gas-phase dissociative ionization e⁻ + SnCl2(NMe2) → SnCl2⁺ + NMe2 + 2 e⁻ by r2SCAN-D4//ωB97X-D3(BJ) (remark: not checked against measurements) -> thermochemical threshold energy at 0 K 10.91 eV
amorphous oxide of In and Zn in the atomic ratio 1:1, In atom (neighbours O at 2.11, 2.15, 2.26, 2.31 and 2.38 Å; nearest metal Zn at 2.92 Å; 5.19 Å from the defect) with the most spin in its sphere at an O vacancy holding one H (charge 0; as H on metal; the missing O was bonded to 2 In and 2 Zn; nearest metals In at 2.0 Å, Zn at 2.1 Å, In at 2.2 Å, Zn at 2.3 Å and Zn at 3.0 Å) by LAK on r2SCAN geometries (remark: a learned potential made the glass; it may ionize in a larger cell; this form is never the stable one in HSE06) -> net s spin on the atom (in its PAW sphere) 0.066 electrons, net p spin on the atom (in its PAW sphere) 0.065 electrons, net d spin on the atom (in its PAW sphere) 0.010 electrons
SiOCH, modeled as methylated amorphous SiO2 with 2.8 Si-CH3 and 1.4 OH per nm², reaction O-H* + SiHCl3 → O-SiHCl2* + HCl, 1.45 nm² supercell, gas pressure 10 Pa by transition-state theory on r2SCAN+rVV10 (remark: this method missed its lab check on sticking probabilities; a higher saddle may lie on the way; one patch of a glass that a learned potential made; the slab may have a lower form) -> Arrhenius activation energy of the reaction from the adsorbed state (250 °C) 0.87 eV, log10 of the prefactor of the reaction from the adsorbed state in s⁻¹ (250 °C) 11.2, log10 of the rate constant of the reaction from the adsorbed state in s⁻¹ (250 °C) 2.9, log10 of the reverse rate constant in s⁻¹ (250 °C) 0.0, log10 of the reaction probability per collision (250 °C) -9.3
clean Rh(111) surface, C atom (in C4H10AlO; bonded to 3 H and Al) of reacted AlMe2(OiPr) (split into C4H10AlO (on Rh) and CH3 (on Rh)), at a coverage of 1.01/nm² by RPBE ΔSCF on r2SCAN+rVV10 geometries (remark: its lab check passed, but had no case like this; other products may be lower) -> core-level C 1s binding energy (from the Fermi level, calibrated to one measured line) 283.40 eV
hydroxyl-terminated wurtzite ZnO(0001) with bridging OH at a surface density of 5.6 nm⁻², surface Zn atom (bonded to 4 O; 1.3 Å below the adsorbate-free surface's top heavy atom; one of 2 alike) beside intact adsorbed MeOH, at a coverage of 0.92/nm² by r2SCAN on r2SCAN+rVV10 geometries (remark: the slab has an unscreened polarization field; a bond of the surface opens) -> Bader charge of Zn (ground state) 1.27 e, Bader charge of Zn (with the core hole, counting its charge) 1.85 e, range of the initial-state Zn 2p3/2 shifts over the like atoms (highest less lowest) 0.24 eV
gaseous ReOF, name: fluorooxorhenium by ωB97X-D3(BJ) -> Re-O distance 1.660 Å, Re-F distance 1.848 Å, F-Re-O angle 142 degrees
reaction SiHN(C(CH3)(NCH3))(CH3)* → SiN(C(CH3)(NCH3))(CH3)* + H* on Sc/Si-terminated ScSi(010) (axes c < a < b) by r2SCAN+rVV10//rev-vdW-DF2 (remark: the same calculation in rev-vdW-DF2 missed its lab check; the program warned about an electronic state) -> activation barrier from the adsorbed reactant 0.45 eV
Si(100) 2×1 with both atoms of every dimer bearing one Cl, etch step (*Si)GeCl3 → *SiCl + GeCl2(g) (GeCl2 leaving; once the site has reacted with 2 Cl2; Ge in place of the reacting Si atom), surface unit cell of 1.18 nm² by r2SCAN+rVV10 (remark: this method missed its lab check on barriers; includes the strain of a crowded layer) -> activation barrier (from an intermediate) 0.27 eV, reverse barrier (from the adsorbed products) 0.82 eV, overall barrier (largest rise from any state to a later one, desorption included) 0.36 eV